DFT results

the reaction Nb(CH3)3Cl2* → Nb(CH3)3Cl* + Cl* on Si-terminated NbSi2(10-12) precovered with 6.5 CH3 per nm², 1.53 nm² cell by r2SCAN+rVV10//rev-vdW-DF2 (remark: the same calculation in rev-vdW-DF2 missed its lab check on clean surfaces' barriers; the barrier may be far too high, as the path may not begin at the reactant's lowest pose; the surface itself rearranges; the layer rearranges into a higher form than its reference, and a lower one may exist; may include a further rebuilding of the surface; no saddle was found on the path) => maximum energy along the proposed reaction path, relative to the gas-phase reactant 1.35 eV
the reaction O3* → O2* + O* on Ru(10-15) precovered with 0.6 cymene per nm², 1.69 nm² cell, cymene: p-cymene by r2SCAN+rVV10//rev-vdW-DF2 (remark: the same calculation in rev-vdW-DF2 missed its lab check on clean surfaces' barriers; the search may have missed a lower arrangement of the layer; no saddle, as the path falls straight to the products; a reactant or product has no intact minimum) => maximum energy along the proposed reaction path, relative to the gas-phase reactant -4.25 eV
breakdown of RhCl(PF3)2* into RhCl(PF3)* and PF3* on an Rh(111) surface carrying a preadsorbed Zn layer of 15.9 atoms per nm², lateral cell area: 1.57 nm² by optB88-vdW//rev-vdW-DF2 (remark: the same calculation in rev-vdW-DF2 missed its lab check on clean surfaces' barriers; no saddle was found on the path) => maximum energy along the proposed reaction path, relative to the gas-phase reactant -1.54 eV, difference in the proposed energy profile's maximum, precovered minus clean surface, with the gas phase as energy zero 1.73 eV
the reaction BH3* → BH2* + H* on Ir(111) precovered with 2.5 Me-amd per nm², 1.61 nm² cell, Me-amd: N,N'-dimethylacetamidinate by r2SCAN+rVV10//rev-vdW-DF2 (remark: the same calculation in rev-vdW-DF2 missed its lab check on clean surfaces' barriers; any barrier to entering the layer is left out; no saddle was found on the path; further bonds break past the saddle) => maximum energy along the proposed reaction path, relative to the gas-phase reactant -2.99 eV